Simulation summary

surface step Ru(OH)* + H* → Ru* + H$_{2}$O* on the Ru(10-15) surface; rev-vdW-DF2 (remark: this method puts whole depositions too far uphill); ΔE$_{rxn}$ (species adsorbed separately): 0.75 eV
bare Mo(110), reaction Hf(MeCp)2Me(OMe) → Hf(MeCp)2(OMe)* + Me* (Hf(MeCp)2Me(OMe) = methoxo(methyl)bis(methylcyclopentadienyl)hafnium), 1.12 nm² cell; r2SCAN+rVV10 (remark: not checked against measurements); annealed-surface reaction energy, separated reactants to adsorbed products: -3.41 eV
amorphous SiO$_{2}$ with 4.1 OH/nm², reaction O-H* + O-GaMe2* → (O)2GaMe* + CH4 (later ligand exchange; following O-H* + GaMe3 → O-GaMe2* + CH4; the grafted Ga is bonded to one O and one OH of the surface), in-plane supercell area 1.45 nm²; r2SCAN+rVV10 (remark: not checked against measurements; one patch of a glass that a learned potential made); energy of reaction to the separated products: -0.08 eV; best-site reaction energy, products separated: -0.15 eV; reaction energy with products still adsorbed: -0.22 eV; E$_{des}$ of the gaseous product: 0.14 eV